DFT results

According to r2SCAN+rVV10, Sn5Sb4As (I4/mmm) has an unscreened Drude plasma energy of 7.68 eV, a lowest unscreened intraband plasma energy over electric-field directions of 7.55 eV, a lowest plasmon energy of 14.99 eV, a localised surface plasmon Q factor (−ε1/ε2) for 633 nm light of 1.2, a total solar absorptance of an opaque surface of 18 % and a luminous transmittance T_lum for a 10 nm thin film of 12 %.
At the DFT (r2SCAN) level, PdCuAg2 (F-43m) shows an unscreened Drude plasma energy of 6.99 eV, a localised surface plasmon Q factor (−ε1/ε2) for 633 nm light of 0.59, a total solar absorptance of an opaque surface of 29 %, a luminous transmittance T_lum for a 10 nm thin film of 34 % and an average interband ε₂ between 800 and 2500 nm of 13.
According to DFT (r2SCAN), La8Au2Si (C2/m) has an unscreened Drude plasma energy of 2.39 eV, a lowest unscreened intraband plasma energy over electric-field directions of 2.20 eV, a lowest plasmon energy of 11.55 eV, a localised surface plasmon Q factor (−ε1/ε2) for 633 nm light of 0.43, a total solar absorptance of an opaque surface of 34 % and a luminous transmittance T_lum for a 10 nm thin film of 22 %.
According to DFT (r2SCAN), LaYW2C3 (Cm) has an unscreened Drude plasma energy of 2.92 eV, a lowest unscreened intraband plasma energy over electric-field directions of 2.23 eV, a lowest plasmon energy of 16.29 eV, a localised surface plasmon Q factor (−ε1/ε2) for 633 nm light of 0.10, a total solar absorptance of an opaque surface of 49 % and a luminous transmittance T_lum for a 10 nm thin film of 38 %.
At the DFT (r2SCAN) level, Ti8Ga4C3N (P-3m1) shows an unscreened Drude plasma energy of 3.42 eV, a lowest unscreened intraband plasma energy over electric-field directions of 1.68 eV, a lowest plasmon energy of 16.22 eV, a total solar absorptance of an opaque surface of 47 %, a luminous transmittance T_lum for a 10 nm thin film of 21 % and a hyperbolic bandwidth of 0.00 eV.
According to DFT (r2SCAN), BiAlAsO6 (P-31c) has an unscreened Drude plasma energy of 2.86 eV, a lowest unscreened intraband plasma energy over electric-field directions of 2.53 eV, a lowest plasmon energy of 21.98 eV, an interband absorption onset energy of 1.16 eV, a total solar absorptance of an opaque surface of 73 % and a luminous transmittance T_lum for a 10 nm thin film of 72 %.
According to DFT (r2SCAN), Hf5Co2Pt (I4/mcm) has an unscreened Drude plasma energy of 2.15 eV, a lowest unscreened intraband plasma energy over electric-field directions of 1.90 eV, a lowest plasmon energy of 17.22 eV, a localised surface plasmon Q factor (−ε1/ε2) for 633 nm light of 0.06, a total solar absorptance of an opaque surface of 41 % and a luminous transmittance T_lum for a 10 nm thin film of 21 %.
According to DFT (r2SCAN), AgMnOSe (P4/nmm) has an unscreened Drude plasma energy of 1.90 eV, a lowest unscreened intraband plasma energy over electric-field directions of 0.37 eV, a lowest plasmon energy of 1.85 eV, a photon-energy span of the clear window above the plasmon of 0.46 eV, a total solar absorptance of an opaque surface of 58 % and a luminous transmittance T_lum for a 10 nm thin film of 83 %.
At the DFT (r2SCAN) level, Mg5In2Ga2 (Cmce) shows an unscreened Drude plasma energy of 5.15 eV, a lowest unscreened intraband plasma energy over electric-field directions of 4.02 eV, a lowest plasmon energy of 11.97 eV, a localised surface plasmon Q factor (−ε1/ε2) for 633 nm light of 1.1, a total solar absorptance of an opaque surface of 20 % and a luminous transmittance T_lum for a 10 nm thin film of 17 %.
According to DFT (r2SCAN), InNb6S8 (P-3) has an unscreened Drude plasma energy of 2.56 eV, a lowest unscreened intraband plasma energy over electric-field directions of 0.55 eV, a lowest plasmon energy of 0.97 eV, a photon-energy span of the clear window above the plasmon of 0.00 eV, a total solar absorptance of an opaque surface of 55 % and a luminous transmittance T_lum for a 10 nm thin film of 26 %.
According to DFT (r2SCAN), CaAg2ZnIn (Imm2) has an unscreened Drude plasma energy of 6.20 eV, a lowest unscreened intraband plasma energy over electric-field directions of 6.13 eV, a lowest plasmon energy of 10.06 eV, a localised surface plasmon Q factor (−ε1/ε2) for 633 nm light of 1.3, a total solar absorptance of an opaque surface of 25 % and a luminous transmittance T_lum for a 10 nm thin film of 35 %.
At the DFT (r2SCAN) level, Y6Pt2In (Immm) shows an unscreened Drude plasma energy of 1.66 eV, a lowest plasmon energy of 12.48 eV, a localised surface plasmon Q factor (−ε1/ε2) for 633 nm light of 0.25, a total solar absorptance of an opaque surface of 44 %, a luminous transmittance T_lum for a 10 nm thin film of 31 % and a hyperbolic bandwidth of 0.00 eV.